First-principles data

SiF₃-OH(aq) hydrolysis via Si–O scission, 3 additional explicit water molecules, pure water, associative mechanism by DLPNO-CCSD(T)/CBS//B3LYP-D4 plus ωB97M-V/SMD solvation (remark: this method missed its lab check) -> Gibbs energy barrier at 25 °C (largest rise from the reactants or any minimum reached first) 25.9 kJ/mol, log10 of the Eyring rate per bond in s⁻¹ (25 °C, in pure water) 8.3
amorphous oxide with a metal composition of In:Ga:Zn = 1:2:1, O atom (bonded to 1 In and 2 Ga; 3.08 Å from the defect) at an O vacancy holding one H (charge +1; as H on metal; the missing O was bonded to 1 In, 2 Ga and 1 Zn; nearest metals Zn at 1.9 Å, In at 2.0 Å, Ga at 2.4 Å, Ga at 2.9 Å and Ga at 3.2 Å) by r2SCAN (remark: such values missed their lab check; a learned potential made the glass; includes a lasting rearrangement of the glass) -> quadrupole coupling C_Q of ¹⁷O 5.65 MHz, field-gradient asymmetry η 0.19
Sc_Hf–V_O pair at the 180° domain wall lying in the (010) plane of the polar o-phase (Pca2₁) of Hf₀.₅Zr₀.₅O₂, with the tetragonal pattern reversed and the polar layers in register, which is locally Pbca, cations ordered in planes that alternate along c, charge +1, defect at (0, 0, 0) and (0.25, -0.25, 0.25) of the non-polar parent's cell, 3-fold O site, one defect per 53 Å² of wall by PBEsol on r2SCAN+rVV10 geometries (remark: not checked against measurements; uncorrected for its images' field, which can attract the wall) -> binding energy to the wall (positive if they attract) 0.007 eV, size of its energy difference between the two domains 0.000 eV
Si₀.₅Ge₀.₅(100)-2×1 capped with one F per dimer atom, etch step (*Si)GeF3 + *Si-F → *Si + *Si + GeF4(g) (GeF4 leaving, with a neighbour's F; once the site has reacted with 2 F2), 1.22 nm² cell, Ge site starting with 1.70, 1.74 and 1.75 Å bonds to F and one 2.38 Å bond to Si by rev-vdW-DF2//r2SCAN+rVV10 (remark: r2SCAN+rVV10 missed its lab check on barriers; a higher saddle may lie on the way; a lower path may exist; one random arrangement of the alloy; other bonds change too; the saddle covers only a later part of the step; the saddle covers only part of the step) -> reverse barrier (from an intermediate) 0.69 eV
aqueous [CeF(H2O)7]³⁺, square antiprismatic, singlet by B3LYP-D4/C-PCM with no outer waters -> O-H bond length of the most positive H 0.972 Å, zero-point energy 448.8 kJ/mol, coordination number of Ce 8
Y dissolved interstitially in low-k organosilicate glass (SiCOH) with two CH3 groups for every three Si, q = +1, mean over supercells by DD-PBE0 on r2SCAN geometries (remark: not checked against measurements; the glass is a bond-switching model; a lower path may be missing; an electronic state is unsure; a saddle is unconfirmed) -> barrier to migrate 10 Å from its lowest site 4.79 eV
amorphous InGaZnO₄ with 6.9×10¹⁴ OH/cm², reaction O-ZnEt* + H2O → O-Zn(OH)* + C2H6 (co-reactant's ligand exchange; following O-H* + ZnEt2 → O-ZnEt* + C2H6; the grafted Zn is bonded to two O of the surface), 1.16 nm² simulation cell by transition-state theory on ωB97M-V//r2SCAN+rVV10 (remark: r2SCAN+rVV10 missed its lab check on barriers; one patch of a glass that a learned potential made; the barrier may be largely the molecule's release from another site) -> log10 of the rate constant of crossing the barrier in s⁻¹ (from the adsorbed state, 400 °C) 2.1
gas-phase dissociative electron attachment e⁻ + Ta(NEt)I3 → TaI3 + NEt⁻ by ωB97M-V//ωB97X-D3(BJ) (remark: not checked against measurements; a ground state's spin is unsure) -> thermochemical threshold energy at 0 K 5.94 eV
diffusion of the interstitial O along the Σ5 (310)[001] symmetric tilt grain boundary in CsCl-type NiAl by PBEsol (remark: not checked against measurements) -> segregation energy from the same defect in bulk NiAl (negative if bound) -1.88 eV
amorphous In-Ga-O with In:Ga = 1:5, In atom (bonded to 6 O at 2.12 to 2.40 Å), melt-quench model no. 2, without defects by HSE06 on r2SCAN geometries (remark: such values missed their lab check, which had only other elements; a learned potential made the glass) -> quadrupole coupling C_Q of ¹¹⁵In 164 MHz
a 4-atom Ag cluster on Si(111), with one H on each top Si atom, lowest form found, unreacted with the surface by PBEsol (remark: the same calculation in r2SCAN+rVV10 missed its lab check; rests on an intact structure that is metastable against reacting with the surface) -> binding energy per atom against isolated adatoms (positive if bound) 0.75 eV, energy to detach one atom as an isolated adatom 1.03 eV, energy per atom relative to the bulk metal 1.41 eV, binding energy per atom against free atoms (positive if bound) 1.68 eV, energy to split into adsorbed clusters of 2 and 2 atoms 1.14 eV
rutile TiO₂ with 2 Ti replaced by Sc and 1 oxygen vacancy in a supercell of 8 formula units, coherent epitaxial (101) film on RuO₂, most stable of the arrangements tested, P1 structure, in the ideal rutile frame by r2SCAN+rVV10 (remark: not checked against measurements) -> lattice constant a 4.617 Å, lattice constant b 4.469 Å, lattice constant c 3.080 Å, volume per formula unit 31.69 Å³, largest deviation of a cell angle from 90° 3.3 degrees
reaction Co(tmeda)(C2H5)Cl* + H* → Co(tmeda)Cl* + C2H6* on Al/Co-terminated CoAl(110), tmeda: tetramethylethylenediamine by harmonic transition-state theory on RPBE//rev-vdW-DF2 (remark: the program warned about an electronic state) -> log10 of the forward rate constant in s⁻¹ (200 °C, per site at unit coverages) 0.3, log10 of the forward rate constant in s⁻¹ (300 °C, per site at unit coverages) 2.6, log10 of the forward rate constant in s⁻¹ (400 °C, per site at unit coverages) 4.2, log10 of the backward rate constant in s⁻¹ (300 °C, per site at unit coverages) -11.3
antipolar o-ZrO₂ (Pbca) with Ti substituted at 6.25% of the cation sites, in-plane lattice fixed to the polar phase's (001) plane at +2% biaxial strain, most stable orientation of this phase, one Zr₃₀Ti₂O₆₄ special quasirandom structure by HSE06 on r2SCAN+rVV10 geometries (remark: not checked against measurements) -> energy relative to the polar Pca21 film 10.2 meV per formula unit
GaN in the flat-layer P6_3/mmc-type hexagonal structure (planarity imposed), 16.7% of cation sites occupied by Y, stress-free, Ga₄₀Y₈N₄₈ SQS supercell, one configuration by r2SCAN+rVV10 -> volume per cation site 24.01 Å³, c/a ratio 1.387
adsorbate-free Ru (0001) facet, C atom (bonded to 3 H and C; one of 2 alike) of intact adsorbed 3-hexyne, θ = 0.99 nm⁻² by PBEsol ΔSCF on r2SCAN+rVV10 geometries (remark: not checked against measurements) -> core-level C 1s binding-energy shift (relative to C bonded to 3 H and C in gaseous hexyne, after adding the adsorbate-free surface's work function) -1.10 eV